First-principles data

Calculations on an YAgS2(11-20) slab (space group No. 156) (8.0 Å thick layer) with PBEsol yield an electron affinity χ of 3.2 eV.
With HSE06, we obtain for a neutral vacant Al site (site 1 of 5) in Mo2NiAl9 (space group No. 1) (36-atom cell, chemical potentials of the pure elements) (remark: doubtful: it includes the strain energy of another functional's geometry) an E_form of 1.4 eV.
With HSE06, we obtain for an ordered K0.5Na0.5CdSb(11-20) slab (space group No. 164) (4.8 Å thick layer) an E_vac − E_VBM of 4.0 eV.
With HSEsol, we obtain for an ordered Hg0.4Zn0.6Te(010) slab (space group No. 8) (6.6 Å thick layer) a calculated minimum direct band gap of 1.980 eV.
With r²SCAN, we obtain for Ni at the Pt position (next to 2 Cu and 10 Pt) in Pt8Cu (space group No. 139) (doped with 4.17% nickel) a density of states within about 0.4 eV of the Fermi energy of 1.162 states/eV per atom, a spin polarization around the Fermi energy of -6.15 % and a maximum local spin moment of 1.134 μB.
Calculations on a ZrPbO4(110) slab (space group No. 109) (4.9 Å thick layer) with TASK yield an E_vac − E_VBM of 7.9 eV.
Calculations on a neutral S antisite on the Se site (site 3 of 3) in ordered Hf0.5Zr0.5S1.25Se0.75 (space group No. 6) (24-atom simulation cell) with HSE06+D3(BJ) yield a calculated maximum bandgap in the neighbourhood of the Fermi energy of 1.209 eV and a calculated E_gap (HOMO-LUMO) of 1.209 eV.
With HISS, we obtain for the (100) surface of Pt2Pd2Ni5 (space group C2/m) (20.8 Å film) an E_vac − E_F of 4.5 eV.
Calculations on ordered Mg0.25Hg0.75Se0.25Te0.75 (space group No. 160) with PET-OMAD-S (machine-learned potential) yield a polycrystalline shear modulus in the Voigt-Reuss-Hill approximation of 10.39 GPa, a VRH Young's modulus of 28.76 GPa, an elastic constant C11 of 59.92 GPa, an elastic constant C12 of 34.83 GPa, an elastic constant C13 of 29.75 GPa and an elastic constant C33 of 63.60 GPa.
Calculations on Sn at the Bi position in La2AsBi (space group No. 166) (1 out of 7) with r²SCAN yield an energy of substitution of 1.4 eV.
Calculations on Sn substituting for Cu in Ba2CuO3 (space group Immm) (1 in 5) with AM05 (remark: doubtful: it includes the strain energy of another functional's geometry) yield an energy of substitution of -0.1 eV.
Calculations on a neutral vacant O site (site 3 of 3) in double perovskite La2NiPtO6 (40-atom cell, chemical potentials of the pure elements) with PBEsol yield an E_form of 2.9 eV.